Ca-Er-Ir compound CaErIr2 (P4/mmm, tetragonal) / r2SCAN (remark: 4f moments left out) / magnetic moment per atom: 0.00 μ_B/atom
Ti6Sn2N (titanium tin nitride) (Fm-3m, cubic) / r2SCAN / formation energy from the elements: -0.71 eV per atom
Pm-3m SrMg(110) on Fd-3m ZnGa2O4(110) / r²SCAN+rVV10 with HSE06 band edges (remark: this method failed a lab check: a barrier's change between two metals on one substrate) / Schottky barrier to the conduction band: 0.0825 eV / Schottky barrier to the valence band: 4.34 eV
Y-Ir-Zn compound YIrZn (P-62m, hexagonal) / r2SCAN / crystallographic density Dx: 10.15 g/cc / E_compound − E_competing phases: 20 meV atom⁻¹ / E_coh: 4.97 eV per atom / total DOS at the Fermi energy: 0.44 per eV per atom
P63mc GaN(10-10) on C2/c ZnSiO3(100) / r²SCAN+rVV10 / smallest cross-interface atomic separation: 1.89 Å
Zr6Re6AlSi5 (zirconium rhenium aluminum silicide) (P-6, hexagonal) / r2SCAN / formation energy from the elements: -0.76 eV per atom
cubic TaN(100) on top of tetragonal ZrO2(001) / r²SCAN+rVV10 with HSE06 band edges (remark: this method failed a lab check: a barrier's change between two metals on one substrate) / Schottky barrier to the conduction band: 0.800 eV / Schottky barrier to the valence band: 4.89 eV
cubic NaF(100)/orthorhombic Rb2PtS2(001) stack / r²SCAN+rVV10 with HSE06 band edges / valence band step from Rb2PtS2 to NaF: -5.57 eV / conduction band step from Rb2PtS2 to NaF: 0.859 eV
Ga0.4375In0.5625As/In0.4375Al0.5625As0.1875P0.8125 heterojunction, coherently strained to (001)-oriented InP / HSE06 + spin-orbit coupling / conduction band step from Ga0.4375In0.5625As to In0.4375Al0.5625As0.1875P0.8125: 0.649 eV / valence band step from In0.4375Al0.5625As0.1875P0.8125 to Ga0.4375In0.5625As: 0.497 eV / computed bandgap of Ga0.4375In0.5625As: 0.601 eV / computed bandgap of In0.4375Al0.5625As0.1875P0.8125: 1.75 eV
hexagonal Tc(0001) on top of orthorhombic Ag3PS4(010) / r²SCAN+rVV10 with HSE06 band edges (remark: this method failed a lab check: a barrier's change between two metals on one substrate) / Schottky barrier to the conduction band: 1.50 eV / Schottky barrier to the valence band: 0.791 eV
La2Th2O7 (lanthanum thorium oxide) (R-3m, rhombohedral) / HSE06 / computed direct gap Eg^dir: 5.67 eV / computed Eg (with SOC): 5.54 eV
interface between Pt3Si and Al2O3 / r2SCAN (remark: a learned potential made the glass) / work function of the separated electrode: 5.14 eV / work of separation with slabs frozen at the interface geometry: 1.32 J m-2
P-3m1 MgCl2(0001) on Pna21 MgSiN2(100) / r²SCAN+rVV10 with HSE06 band edges / valence band step from MgSiN2 to MgCl2: -1.75 eV / conduction band step from MgSiN2 to MgCl2: -0.341 eV
hexagonal NiSb(10-10) with an orthorhombic Ti3B4(001) overlayer / r²SCAN+rVV10 / work of interfacial separation: 2.33 J m-2 / smallest cross-interface atomic separation: 2.55 Å / contact potential difference Φ(Ti3B4) − Φ(NiSb): -0.955 eV
BeB12N2 (R-3m) / r²SCAN+rVV10 / V/N: 7.2 Å3/atom
P213 PtAl(111) on F-43m BAs(111)A, fit 4 / r²SCAN+rVV10 (remark: this method failed a lab check: work of separation) / work of interfacial separation: 3.47 J m-2
PtO2/CdPSe3 van der Waals heterostructure / HSE06 with r²SCAN's spin-orbit shift / computed bandgap of CdPSe3: 2.37 eV / computed bandgap of PtO2: 3.43 eV
Sc-Ta-W-Co compound Sc4Ta2W2Co11 (R-3m, rhombohedral) / r2SCAN / computed electronic band gap: 0.00 eV
F-43m GaN(111)A on 4H SiC(0001)B / r²SCAN+rVV10 / smallest cross-interface atomic separation: 1.88 Å
Pna21 MgSiN2(010) on Pmc21 AlGaN2(100) [wurtzite (11-20)], fit 3 / r²SCAN+rVV10 / work of interfacial separation: 4.66 J m-2 / smallest cross-interface atomic separation: 1.79 Å / interfacial dipole: -0.523 eV
AlN0.6O0.6/4H-SiC interface / r2SCAN (remark: a learned potential made the glass) / dielectric layer mass density: 2.86 g/cc / ion-clamped dielectric constant of the insulator: 3.42
Ta-Au-In compound Ta6AuIn (P4/mmm, tetragonal) / r2SCAN / shear modulus: 67 GPa / Young's modulus (Y): 179 GPa
Hf6ZrSnO16 (hafnium zirconium tin oxide) (P-42m, tetragonal) / r2SCAN / V/N: 14.0 Å3/atom
cubic MgO(100) with a tetragonal RuO2(110) overlayer / r²SCAN+rVV10 (remark: this method failed a lab check: work of separation) / work of interfacial separation: 0.747 J m-2
R-3c GaF3(10-14) on P-4m2 AlInAs2(112) [zincblende (110)] / r²SCAN+rVV10 with HSE06 band edges / valence band step from AlInAs2 to GaF3: -5.93 eV / conduction band step from AlInAs2 to GaF3: 0.433 eV
P6/mmm YGa2(10-11) on Pnma YScO3(001) / r²SCAN+rVV10 with HSE06 band edges (remark: this method failed a lab check: a barrier's change between two metals on one substrate) / Schottky barrier to the conduction band: 2.28 eV / Schottky barrier to the valence band: 4.02 eV
interface between In(101) and V-terminated V2AlC(0001) (211 MAX type) / r²SCAN+rVV10 / work of separation (WoS): 3.14 J m-2 / work of adhesion (capped at twice the metal surface energy): 1.03 J m-2 / angle of contact: 0 degrees / interfacial distance: 2.33 Å
(Ba,P)Ox-inserted amorphous SiO2/HfO2 (inserted cations: 75% Ba, 25% P) / r2SCAN (remark: a learned potential made the glass) / thickness increase: 3.25 Å / formation energy E_f per cation (crystalline oxide reference): -1.67 eV
Ga2Ti7O6 (gallium titanium oxide) (C2/m, monoclinic) / r2SCAN / magnetic moment per atom: 0.00 μ_B/atom
Zr5Te4 (zirconium telluride) (I4/m, tetragonal), (2 1 0)-oriented surface / r2SCAN / surface energy per unit area: 0.63 J m-2
Mn4Fe10AlB4 (manganese iron aluminum boride) (P-4m2, tetragonal) / r2SCAN / max. atomic moment: 2.86 μB / volume magnetization μ0M: 2.02 T / modulus of the electron spin polarization P(EF): 29 % / magnetic energy difference ΔE = E_other − EFM (lowest-energy other order): 6 meV per magnetic atom
cubic KCl(100)/cubic ErNiSb(100) stack / r²SCAN+rVV10 with HSE06 band edges (remark: 4f levels left out) / valence band step from ErNiSb to KCl: -5.78 eV / conduction band step from ErNiSb to KCl: 0.414 eV